DFT results

m-Hf₀.₅Zr₀.₅O₂ (space group P21/c) with substitutional V at 12.5% of cation sites and N at 6.25% of anion sites, stress-free, Hf₁₄Zr₁₄V₄O₆₀N₄ SQS supercell, one configuration by r2SCAN+rVV10 -> average Bader charge of V 2.20 e, average Bader charge of Hf 2.71 e, average Bader charge of Zr 2.68 e, average Bader charge of O -1.32 e, average Bader charge of N -1.22 e
Pca2_1 Hf₀.₅Zr₀.₅O₂:V with 12.5% V and 3.12% charge-compensating vacancies, both on the cation sublattice, stress-free, Zr₁₄Hf₁₃V₄O₆₄ SQS supercell, one configuration by r2SCAN+rVV10 -> average Bader charge of V 2.34 e, average Bader charge of Hf 2.73 e, average Bader charge of Zr 2.68 e, average Bader charge of O -1.29 e
tetragonal (P42/nmc) phase of HfO₂ with cation-site V on 12.5% of cation sites and anion-site N on 6.25% of anion sites, stress-free, Hf₂₈V₄O₆₀N₄ SQS supercell, one configuration by r2SCAN+rVV10 (remark: the tetragonal cell is distorted, and is tetragonal only on average) -> average Bader charge of V 2.21 e, average Bader charge of Hf 2.73 e, average Bader charge of O -1.33 e, average Bader charge of N -1.28 e
tetragonal (P42/nmc) phase of HfO₂ with cation-site V on 3.12% of cation sites and anion-site N on 1.56% of anion sites, stress-free, Hf₃₁VO₆₃N SQS supercell, one configuration by r2SCAN+rVV10 (remark: the tetragonal cell is distorted, and is tetragonal only on average) -> average Bader charge of V 2.22 e, average Bader charge of Hf 2.73 e, average Bader charge of O -1.36 e, average Bader charge of N -1.34 e
cation–anion codoped Pca2₁ HfO₂ (V on 6.25% of cation sites, N on 3.12% of anion sites), stress-free, Hf₃₀V₂O₆₂N₂ SQS supercell, one configuration by r2SCAN+rVV10 -> average Bader charge of V 2.19 e, average Bader charge of Hf 2.73 e, average Bader charge of O -1.35 e, average Bader charge of N -1.19 e